Calculated properties

Q: What does DFT-r2SCAN give for CoNiSi₄ (space group No. 166)?
A: The magnetic moment per atom is 0.00 Bohr magnetons per atom.

Q: What does r2SCAN+U give for MnFeO₃ (space group No. 12)?
A: The magnetic moment per atom is 0.00 Bohr magnetons per atom.